Simulation summary

| Formula | Space group | Theory | Result |
|---|---|---|---|
| orthorhombic YNiPb intermetallic | No. 62 | DFT-r2SCAN | average Y Bader charge 1.64 e; average Ni Bader charge -0.75 e; average Pb Bader charge -0.89 e |
| Ca2CuAu4Si3 | P-4m2 | DFT-r2SCAN | average Ca Bader charge 1.46 e; average Cu Bader charge 0.14 e; average Au Bader charge -1.13 e; average Si Bader charge 0.48 e |
| tetragonal Y2MgNi4Sn3 intermetallic | No. 115 | DFT-r2SCAN | average Y Bader charge 1.72 e; average Mg Bader charge 1.48 e; average Ni Bader charge -0.91 e; average Sn Bader charge -0.42 e |
| orthorhombic Co3Rh2 intermetallic | No. 71 | DFT-r2SCAN | average Co Bader charge 0.29 e; average Rh Bader charge -0.43 e |
| Mg3Rh5B2 | P4/mbm | DFT-r2SCAN | average Mg Bader charge 1.61 e; average Rh Bader charge -0.98 e; average B Bader charge 0.03 e |
| triclinic C14H11NO2 | No. 2 | r²SCAN+rVV10 | average C Bader charge 0.20 e; average H Bader charge 0.08 e; average O Bader charge -1.20 e; average N Bader charge -1.37 e |
| tetragonal La2Au3Zn4In intermetallic | No. 115 | DFT-r2SCAN | average La Bader charge 1.63 e; average Au Bader charge -1.20 e; average Zn Bader charge 0.08 e; average In Bader charge 0.00 e |
| Sc4ZrSb5 | Immm | r²SCAN+rVV10 | average Sc Bader charge 1.57 e; average Zr Bader charge 1.56 e; average Sb Bader charge -1.57 e |
| tetragonal Sr2PdPt3Bi4 intermetallic | No. 115 | r²SCAN+rVV10 | average Sr Bader charge 1.45 e; average Pd Bader charge -0.57 e; average Pt Bader charge -1.09 e; average Bi Bader charge 0.24 e |
| Rb3Ag2O4 | Cmcm | DFT-r2SCAN | average Rb Bader charge 0.83 e; average Ag Bader charge 0.89 e; average O Bader charge -1.07 e |
| CaMg9Pd3 | C2/m | DFT-r2SCAN | average Ca Bader charge 1.33 e; average Mg Bader charge 1.14 e; average Pd Bader charge -3.88 e |
| rhombohedral Ti2VP3O12 | No. 167 | r²SCAN+U | average Ti Bader charge 2.34 e; average V Bader charge 1.62 e; average P Bader charge 3.91 e; average O Bader charge -1.50 e |
| HfMoCu | P4/nmm | DFT-r2SCAN | average Hf Bader charge 1.28 e; average Mo Bader charge -0.58 e; average Cu Bader charge -0.70 e |
| orthorhombic C2H9B7Sb2 | No. 33 | r²SCAN+rVV10 | average B Bader charge 0.91 e; average C Bader charge -1.77 e; average Sb Bader charge 0.66 e; average H Bader charge -0.46 e |
| hexagonal cesium arsenide (Cs3As) | No. 185 | r²SCAN+rVV10 | average Cs Bader charge 0.62 e; average As Bader charge -1.86 e |
| orthorhombic sodium cobalt fluoride (NaCo2F5) | No. 63 | r²SCAN+U | average Na Bader charge 0.92 e; average Co Bader charge 1.54 e; average F Bader charge -0.80 e |
| orthorhombic CH5N3 | No. 19 | r²SCAN+rVV10 | average C Bader charge 1.71 e; average H Bader charge 0.49 e; average N Bader charge -1.38 e |
| tetragonal Ta4S9Cl8 | No. 107 | r²SCAN+rVV10 | average Ta Bader charge 2.19 e; average S Bader charge -0.49 e; average Cl Bader charge -0.54 e |
| monoclinic strontium copper sulfide (Sr2Cu2S3) | No. 12 | DFT-r2SCAN | average Sr Bader charge 1.50 e; average Cu Bader charge 0.42 e; average S Bader charge -1.28 e |
| orthorhombic TeSe2 | No. 65 | r²SCAN+rVV10 | average Te Bader charge 0.47 e; average Se Bader charge -0.24 e |
| monoclinic K6H2I3Cl | No. 12 | r²SCAN+rVV10 | average K Bader charge 0.82 e; average H Bader charge -0.80 e; average I Bader charge -0.82 e; average Cl Bader charge -0.86 e |
| rhombohedral praseodymium cobalt boride (PrCo12B6) | No. 166 | DFT-r2SCAN | average Pr Bader charge 1.70 e; average Co Bader charge 0.05 e; average B Bader charge -0.39 e |
| orthorhombic lead uranium oxide (PbUO4) | No. 57 | DFT-r2SCAN | average Pb Bader charge 1.49 e; average U Bader charge 3.00 e; average O Bader charge -1.12 e |
| orthorhombic ruthenium zirconium silicide (Ru2ZrSi) | No. 63 | DFT-r2SCAN | average Ru Bader charge -0.94 e; average Zr Bader charge 1.65 e; average Si Bader charge 0.22 e |